| Formula | System | Functional | Remark | ν_O-H (harmonic) [1/cm] | Oxygen–hydrogen bond length [Å] | H Bader charge [e] |
|---|---|---|---|---|---|---|
| H interstitial defect in amorphous InGaZnO$_{4}$, cooling rate = 270 K/ps | charge +1, hydroxyl O bonded to Zn at 2.04 and 2.06 Å and In at 2.24 Å, next O at 2.09 Å from H | DFT (r2SCAN) | a learned potential made the glass; this method's wavenumbers just missed their lab check | 3555 | 0.975 | 0.59 |